Simulation summary

Task: estimate the r²SCAN+rVV10 result for a gain peak (mostly the antisymmetric N-H stretch of weakly hydrogen-bonded NH2 bonded to Hf and Si) in the infrared difference spectrum (after less before, reacting groups only, field normal to the surface, 20 cm-1 line width) of the step N-H* + HfCl4 → N-HfCl3* + HCl on SiO₂(101) (α-cristobalite, 4.9 NH₂/nm²) (cell covering 1.6 square nanometres) (remark: such values missed their lab check in r2SCAN+rVV10; one of several forms of this termination; the product may have lower forms).
Answer: band position (harmonic approximation) 3476 cm⁻¹

Task: estimate the GGA-PBEsol result for the band of the O-H stretch of hydrogen-bonded OH bonded to Hf (one mode per cell) at the reacting site before the step O-H* + HfCl4 → O-HfCl3* + HCl on a-HfO₂ with 6.7 surface OH sites per nm² (cell covering 1.2 square nanometres) (remark: such values missed their lab check in r2SCAN+rVV10; one small patch, and a learned potential made the glass).
Answer: band position (harmonic approximation) 3473 cm⁻¹

Task: estimate the GGA-PBEsol result for the band of the rock of CH3 bonded to Si (2 modes per cell) at the reacting site after the step SiH3CH3(g) → SiH3* + CH3* (at the two atoms of one dimer (bare Si and bare Si)) on otherwise H-passivated Si(001)-(2×1) surface (cell covering 2.4 square nanometres) (remark: the product may have lower forms).
Answer: intensity-weighted centroid of the harmonic frequencies 745 cm⁻¹

Task: estimate the r²SCAN result for the Be–As complex (Beᵢ–As(N)) in GaN (charge +2, Cs symmetry, local vibrational mode: the 5th highest of 7, in a phonon gap) (remark: its lab check passed, but had no case like this).
Answer: harmonic wavenumber ν̃ 453 cm⁻¹

Q: What does GGA-PBEsol give for the band of the rock of NH2 bonded to Si (the higher in wavenumber of 2 such; one mode per cell) at the reacting site after the step N-H* + Hf(NMe2)4 → N-Hf(NMe2)3* + HNMe2 on β-Si3N4(10-10) with 4.5 NH2 and 4.5 NH per nm² (1.3 nm² cell) (remark: such values missed their lab check in r2SCAN+rVV10; the product may have lower forms)?
A: The band position (harmonic approximation) is 915 cm⁻¹.